Computed values

Crystal; System; Functional; Core-level Ru 3d5/2 binding energy (from the Fermi level, calibrated to one measured line) [eV]; Core-level Ru 3d5/2 binding-energy shift (relative to the substrate's own line) [eV]
bare (0001)-oriented ruthenium surface; "surface Ru atom (bonded to 9 Ru, and to Cl of the adsorbate; level with the adsorbate-free surface's top heavy atom; one of 3 alike) beside adsorbed atomic Cl, coverage 0.99 per nm²"; RPBE ΔSCF on r2SCAN+rVV10 geometries; 279.74; -0.25